[PBEsol] Hf2Ir2CoNiAlGa (space group I212121): mean bond length at the Ga site for 8-fold coordination = 2.687 Å
[r2SCAN] ScCu2AlGa2 (space group Cccm): mean bond length at the Ga site for 8-fold coordination = 2.537 Å